Calculated properties

## K₃Ca₂RhO₆ (space group C2/m)
r2SCAN shifted to the HSE06 gap results
refractive index at 589 nm: 1.26

## alpha-EuB₂O₄, absolute temperature 300 K
DFT (r2SCAN) results
a-axis phonon thermal conductivity κph: 3.0 W/mK
lattice contribution to the b-axis thermal conductivity: 11 W/mK
lattice thermal conductivity along [001]: 2.3 W/mK